DFT results

- CoCu5Sn6 [R-3, #148]: r²SCAN density of states within about 0.4 eV of the Fermi level 0.437 states/eV per atom
- NbO8Ti2W [Pmmm, #47], Hf substituting for Ti (site 1 of 2), 1 out of 6: LAK density of states within about 0.4 eV of the Fermi level 0.507 states/eV per atom
- BaITe [C2/m, #12], Br substituting for I, 1 out of 10: HSE12 calculated widest gap near the Fermi level 1.962 eV, calculated gap between filled and empty levels 1.962 eV
- BaBiCdPSr (010) [Cmc2_1, #36], 17.0 Å slab: HSE ionization potential 2.4 eV
- Ca2Ga6Y (10-10) [P6/mmm, #191], 12.7 Å slab: GGA-PBEsol surface energy 1.0 J/m²
- Fe6Ge2P [P-62m], (10-10) surface, 10.9 Å film: r²SCAN surface energy 1.5 J/m²
- purple plague (Al2Au) [Fm-3m, #225], Ga substituting for Au, x_Ga = 12.5%: rev-vdW-DF2 density of states within about 0.4 eV of the Fermi level 0.260 states/eV per atom
- CaRuY2, (110) surface slab, thickness ≈ 10 Å, indices referred to the ordered cell, Ba substituted for the outermost Ca: HSE density of states within about 0.2 eV of the Fermi level 0.850 states/eV per atom
- CN6Ta5W2 [P3m1, #156]: WC density of states within about 0.4 eV of the Fermi level 0.307 states/eV per atom
- Mn2O8Sn3 (110) [C2/m, #12], 10.5 Å slab: WC ionization potential 5.5 eV
- Cs2K2Sb2Zn [R-3m, #166], Te substituting for Sb, 1 out of 8: LDA (remark: doubtful: it includes the strain energy of another functional's geometry) substitution energy -0.2 eV
- AgGaMg2S4 (100) [I-42m, #121], 14.2 Å slab: GGA-PBEsol surface energy 0.9 J/m²